- Ru$_{4}$GeSi$_{3}$ (#146), neutral antisite Ru on the Ge sublattice, relative to the pure elements, supercell of 32 atoms: r2SCAN meta-GGA ΔE$_{f}$ 2.25 eV
- cobalt monoaluminide (CoAl) (#166), (10-10)-oriented surface, 3.9 Å thick: PET-OMat-S (machine-learned potential) surface energy γ 1.69 J/m2
- tantalum(III) nitride (TaN) (#194), (10-10)-oriented surface, 5.0 Å thick: GGA-PBE electronic density of states near the Fermi level (within about 0.2 eV) 0.546 states/eV per atom
- hafnium zirconate (HfZrO$_{4}$) (#11): HSE06@PBE calculated energy band gap 6.23 eV